Calculated properties

tetragonal AuPdLaGe2 (#129)
functional: PET-MAD-S 1.6 (machine-learned potential)
elastic constant C44: 46.00 GPa
Hill-averaged Poisson ratio: 0.342
polycrystalline longitudinal sound velocity: 3.888 km s⁻¹
polycrystalline transverse sound velocity: 1.903 km s⁻¹
Debye temperature from elastic wave velocities: 234.3 K

rhombohedral Co5Ir2 (#166)
functional: MACE-MPA-0 (machine-learned potential)
elastic constant C44: 103.2 GPa
Hill-averaged Poisson ratio: 0.277
polycrystalline longitudinal sound velocity: 5.635 km s⁻¹
polycrystalline transverse sound velocity: 3.130 km s⁻¹
Debye temperature from elastic wave velocities: 449.9 K

NaMg2AlSe4 (I-42m)
functional: MACE-MPA-0 (machine-learned potential)
elastic constant C44: 20.78 GPa
highest zone-center phonon frequency of the computed cell: 330.7 cm^-1
Hill-averaged Poisson ratio: 0.353
polycrystalline longitudinal sound velocity: 4.179 km s⁻¹
polycrystalline transverse sound velocity: 1.993 km s⁻¹
Debye temperature from elastic wave velocities: 222.2 K

trigonal CoRh5 (#164)
functional: PET-OMat-S (machine-learned potential)
elastic constant C44: 116.5 GPa
Hill-averaged Poisson ratio: 0.245
polycrystalline longitudinal sound velocity: 5.817 km s⁻¹
polycrystalline transverse sound velocity: 3.382 km s⁻¹
Debye temperature from elastic wave velocities: 467.7 K

tetragonal ordered Mg0.5Cd0.5Se (#122)
functional: MACE-MPA-0 (machine-learned potential)
elastic constant C44: 22.52 GPa
Hill-averaged Poisson ratio: 0.338
polycrystalline longitudinal sound velocity: 3.824 km s⁻¹
polycrystalline transverse sound velocity: 1.893 km s⁻¹
Debye temperature from elastic wave velocities: 206.9 K

Ru2CoCuAl4 (P4mm)
functional: PET-OMat-S (machine-learned potential)
elastic constant C44: 102.8 GPa
Hill-averaged Poisson ratio: 0.269
polycrystalline longitudinal sound velocity: 6.363 km s⁻¹
polycrystalline transverse sound velocity: 3.578 km s⁻¹
Debye temperature from elastic wave velocities: 503.1 K

hexagonal PdIrMg4Ge2 (#187)
functional: SevenNet-l3i5 (machine-learned potential)
elastic constant C44: 20.01 GPa
Hill-averaged Poisson ratio: 0.376

rhombohedral LuLiS2 (#166)
functional: HSE
elastic constant C44: 22.34 GPa
Hill-averaged Poisson ratio: 0.240
polycrystalline longitudinal sound velocity: 4.306 km s⁻¹
polycrystalline transverse sound velocity: 2.519 km s⁻¹
Debye temperature from elastic wave velocities: 309.3 K

tetragonal NiNb (#129)
functional: MACE-MPA-0 (machine-learned potential)
elastic constant C44: 65.12 GPa
Hill-averaged Poisson ratio: 0.358

tetragonal Sn4PSe3 (#139)
functional: PET-MAD-S 1.6 (machine-learned potential)
elastic constant C44: 18.94 GPa
Hill-averaged Poisson ratio: 0.288
polycrystalline longitudinal sound velocity: 3.978 km s⁻¹
polycrystalline transverse sound velocity: 2.171 km s⁻¹
Debye temperature from elastic wave velocities: 244.1 K

tetragonal Ru4NbHf5 (#123)
functional: PET-OMAD-S (machine-learned potential)
elastic constant C44: 72.43 GPa
Hill-averaged Poisson ratio: 0.295
polycrystalline longitudinal sound velocity: 4.548 km s⁻¹
polycrystalline transverse sound velocity: 2.451 km s⁻¹
Debye temperature from elastic wave velocities: 316.4 K

Ga2SeS4 (I4/m)
functional: PET-MAD-S 1.6 (machine-learned potential)
elastic constant C44: 20.31 GPa
highest zone-center phonon frequency of the computed cell: 401.5 cm^-1
Hill-averaged Poisson ratio: 0.145
polycrystalline longitudinal sound velocity: 4.080 km s⁻¹
polycrystalline transverse sound velocity: 2.628 km s⁻¹
Debye temperature from elastic wave velocities: 305.2 K

BaMgAuAg (R3m)
functional: PET-MAD-S 1.6 (machine-learned potential)
elastic constant C44: 15.97 GPa
Hill-averaged Poisson ratio: 0.302
polycrystalline longitudinal sound velocity: 3.080 km s⁻¹
polycrystalline transverse sound velocity: 1.641 km s⁻¹
Debye temperature from elastic wave velocities: 180.6 K

tetragonal SnInCa4Ge4 (#83)
functional: SevenNet-l3i5 (machine-learned potential)
elastic constant C44: 19.68 GPa
highest zone-center phonon frequency of the computed cell: 189.0 cm^-1
Hill-averaged Poisson ratio: 0.320
polycrystalline longitudinal sound velocity: 3.848 km s⁻¹
polycrystalline transverse sound velocity: 1.980 km s⁻¹
Debye temperature from elastic wave velocities: 226.9 K

tetragonal In4Pd5Hf (#123)
functional: PET-OMat-S (machine-learned potential)
elastic constant C44: 37.93 GPa
Hill-averaged Poisson ratio: 0.369
polycrystalline longitudinal sound velocity: 3.694 km s⁻¹
polycrystalline transverse sound velocity: 1.684 km s⁻¹
Debye temperature from elastic wave velocities: 214.6 K

tetragonal AgNiSrGe (#129)
functional: PET-OMat-S (machine-learned potential)
elastic constant C44: 16.71 GPa
Hill-averaged Poisson ratio: 0.322
polycrystalline longitudinal sound velocity: 3.429 km s⁻¹
polycrystalline transverse sound velocity: 1.756 km s⁻¹
Debye temperature from elastic wave velocities: 208.0 K

SnGe4 (I41/a)
functional: SevenNet-l3i5 (machine-learned potential)
elastic constant C44: 21.34 GPa
Hill-averaged Poisson ratio: 0.337
estimated Vickers hardness (empirical correlation): 3.046 GPa
polycrystalline longitudinal sound velocity: 3.950 km s⁻¹
polycrystalline transverse sound velocity: 1.960 km s⁻¹
Debye temperature from elastic wave velocities: 221.4 K

SrAu2ZnSn (I-4m2)
functional: PET-OMAD-S (machine-learned potential)
elastic constant C44: 24.59 GPa
Hill-averaged Poisson ratio: 0.391
polycrystalline longitudinal sound velocity: 3.046 km s⁻¹
polycrystalline transverse sound velocity: 1.289 km s⁻¹
Debye temperature from elastic wave velocities: 153.6 K

hexagonal Al3ZnSc3Ge2 (#189)
functional: MACE-MPA-0 (machine-learned potential)
elastic constant C44: 69.23 GPa
Hill-averaged Poisson ratio: 0.260
polycrystalline longitudinal sound velocity: 5.986 km s⁻¹
polycrystalline transverse sound velocity: 3.407 km s⁻¹
Debye temperature from elastic wave velocities: 432.6 K

RhPd8 (I4/mmm)
functional: PET-OMat-S (machine-learned potential)
elastic constant C44: 73.08 GPa
Hill-averaged Poisson ratio: 0.360
polycrystalline longitudinal sound velocity: 4.386 km s⁻¹
polycrystalline transverse sound velocity: 2.049 km s⁻¹
Debye temperature from elastic wave velocities: 277.4 K

murdochite-type MnMg6O8
functional: GGA-PBEsol
elastic constant C44: 115.7 GPa
highest spin moment of any atom: 2.566 Bohr magnetons
Hill-averaged Poisson ratio: 0.205

RuIr2Co9 (P-6m2)
functional: MACE-MPA-0 (machine-learned potential)
elastic constant C44: 88.33 GPa
Hill-averaged Poisson ratio: 0.288

tetragonal NbTa2O6 (#136)
functional: MACE-MPA-0 (machine-learned potential)
elastic constant C44: 66.81 GPa
Hill-averaged Poisson ratio: 0.348

tetragonal Au2ScY2 (#127)
functional: PET-OMAD-S (machine-learned potential)
elastic constant C44: 31.85 GPa
Hill-averaged Poisson ratio: 0.413